isolated slab with 6 metal-atom layers built from bulk ferroelectric Pca21 Hf0.5Zr0.5O2 in the (100) orientation, P ∥ c, alternating Hf/Zr planes, 2 HCl(ads)/26 Å² on each face by PBEsol on r2SCAN+rVV10 geometries (remark: not checked against measurements) => specific surface energy (mean of both faces, relative to the crystal and free HCl at 0 K) -0.1 J/m2, formation energy relative to monoclinic P21/c bulk and gas-phase HCl at 0 K 34.4 meV per cation, total energy of the corresponding bulk phase relative to the bulk m-phase (P21/c) 55.2 meV per cation, average adsorption energy E_ads per HCl molecule, referenced to the clean slab (negative if favourable) -1.291 eV
unsupported 8-cation-layer ZrO2 (-101) slab cleaved from the monoclinic P21/c phase, surface loading of 1 HF for every 35 Å² of each face by r2SCAN on r2SCAN+rVV10 geometries (remark: not checked against measurements) => specific surface energy (mean of both faces, relative to the crystal and free HF at 0 K) 0.4 J/m2, formation energy relative to monoclinic P21/c bulk and gas-phase HF at 0 K 99.7 meV per cation, average adsorption energy E_ads per HF molecule, referenced to the clean slab (negative if favourable) -2.438 eV
unsupported 8-cation-layer HfO2 (-101) slab cleaved from the monoclinic P21/c phase, surface loading of 1 HF for every 35 Å² of each face by PBEsol on r2SCAN+rVV10 geometries (remark: not checked against measurements) => specific surface energy (mean of both faces, relative to the crystal and free HF at 0 K) 0.4 J/m2, formation energy relative to monoclinic P21/c bulk and gas-phase HF at 0 K 105.3 meV per cation, average adsorption energy E_ads per HF molecule, referenced to the clean slab (negative if favourable) -2.396 eV